The band of the twist of CH2 bonded to C and N (one mode per cell) at the reacting site before the step O-Hf(NEtMe)(OH)2* + H2O → O-Hf(OH)3* + HNEtMe (earlier: Hf(NEtMe)4 binds at O-H and loses NEtMe as HNEtMe, then H2O replaces the grafted group's NEtMe with OH, releasing HNEtMe (twice)) on hydroxylated α-cristobalite SiO2(101) (single silanols, 4.9 OH/nm²) (1.6 nm² cell) was studied in r2SCAN+rVV10, where its relative contribution of the named vibration to the band equals 57 %.

Within r2SCAN+rVV10, the band of the umbrella of SiH3 bonded to O (mixed with the antisymmetric deformation of SiH3 bonded to O; one mode per cell) at the reacting site before the step O-H* + O-SiH3* → (O)2SiH2* + H2 (earlier: SiH3(NiPr2) binds at O-H and loses NiPr2 as HNiPr2) on amorphous InGaZnO4 with 6.9 OH per nm² (1.2 nm² cell) (remark: one small patch, and a learned potential made the glass) is found to have a relative contribution of the named vibration to the band of 68 %.

The band of the umbrella of CH3 bonded to C (mixed with the wag of CH2 bonded to C and N; 7 modes per cell) at the reacting site after the step Si-H* + Hf(NEt2)4 → Si-Hf(NEt2)3* + HNEt2 on dimerized Si(100) slab (2×1 reconstruction, one terminal H per dimer atom) (1.2 nm² cell) was studied in r2SCAN+rVV10 (remark: the product may have lower forms), where its relative contribution of the named vibration to the band equals 64 %.

The band of the up-and-down vibration of H bonded to three Rh (mixed with the in-plane vibration of H bonded to three Rh; one mode per cell) at the reacting site after the step SiH2Cl* → SiH2* + Cl* (earlier: SiH2Cl2 dissociates at its bond to Cl) on bare Rh(111) (1.0 nm² cell) was studied in r2SCAN+rVV10 (remark: the product may have lower forms), where its relative contribution of the named vibration to the band equals 70 %.